{"compound": "Mg2Pb2SnS5", "space_group": "R3m", "system": "(11-20) surface, 5.9 Å film", "method": "PBEsol", "calculated smallest direct gap [eV]": 0.651}
{"compound": "AgInZrTe₃", "space_group": "P2₁/m", "system": "(010) face, 4.1 Å thick", "method": "HSE06", "calculated smallest direct gap [eV]": 1.684}
{"compound": "calcium nitride bromide", "space_group": "R3̄m", "system": "(112̄0) face, 7.3 Å thick", "method": "r²SCAN", "calculated smallest direct gap [eV]": 1.576}
{"compound": "ordered InSe₀.₅S₀.₅", "space_group": "P6₃mc", "system": "freestanding sheet, 1-layer-thick film", "method": "r²SCAN+D3(BJ)", "calculated smallest direct gap [eV]": 2.209}